Crystal; Symmetry; System; Functional; Remark; IP [eV]
cesium tetrabromogallate (CsGaBr4); Pnma; (001) slab; DFT-r2SCAN; -; 7.25
Ga2NaTe3Tl; C2/m; (10-1) slab; r²SCAN+rVV10; -; 4.66
Ba3Hf2S9Ti; P63/mmc; (10-10) slab; DFT-r2SCAN; -; 5.01
Mg2N2Zn; R-3m; (10-11) slab; DFT-r2SCAN; -; 4.17
Tb4FeCr3O12; P2/m; (013) surface; r²SCAN+rVV10; 4f levels left out; 3.59
scheelite-type rubidium pertechnetate; I41/a; (001) slab; DFT-r2SCAN; -; 7.78
Cs3TaTe4; Pnma; (010) slab; r²SCAN+rVV10; -; 3.87
zinc blende copper monochloride; F-43m; (110) slab; r²SCAN+rVV10; -; 5.36
P4PdPt; P21/c; (010) slab; DFT-r2SCAN; -; 5.45
trimagnesium dibismuthide (Mg3Bi2); Ia-3; (111) slab; DFT-r2SCAN; -; 4.53
α-cesium monoantimonide; -; (101) slab; DFT-r2SCAN; -; 2.10
BaO3Zn2; Immm; (011) slab; DFT-r2SCAN; -; 3.28
CoFeH2O4; C2/m; (100) slab; r²SCAN+rVV10; -; 4.17
Al6O12W; R-3; (0001) slab; DFT-r2SCAN; -; 7.14
As4Sr3; Fdd2; (010) slab; r²SCAN+rVV10; -; 3.53
trifluorosulfonium tetrafluoroborate ((SF3)(BF4)); P-3; (10-11) slab; r²SCAN+rVV10; -; 8.47
pyrite-type zinc dioxide; -; (100) slab; DFT-r2SCAN; -; 5.38
CaO4Sb2; C2/m; (100) slab; DFT-r2SCAN; -; 5.26
CsMgZnBiSe; C2221; (010) surface; DFT-r2SCAN; -; 2.02
AsInS3; Pnma; (001) slab; r²SCAN+rVV10; -; 6.25
HfO3Rb2; Pnma; (010) slab; DFT-r2SCAN; -; 3.78
In4MgSe7; P21; (20-1) slab; DFT-r2SCAN; -; 5.76
cobalt sulfoantimonide (CoSbS); P213; (100) slab, spin-unpolarized; r²SCAN+rVV10; -; 5.01
Al4BeTe7; P21; (20-1) slab; DFT-r2SCAN; -; 5.52